According to r²SCAN, the Ni interstitial in zinc-blende ZnS (space group F-43m) has a Bader charge of the Ni atom (defect charge +2) of 0.77 e, a Bader charge of the Ni atom (defect charge +1) of 0.44 e and a Bader charge of the Ni atom (defect charge 0) of 0.15 e.